First-principles data

Task: estimate the PET-MAD-S 1.6 (machine-learned potential) result for a (10-11)-oriented surface of carbon (R-3, rhombohedral) (H-passivated thin film, t = 7.1 Å).
Answer: γ (relative to bulk and molecular H2) -1.674 J/m²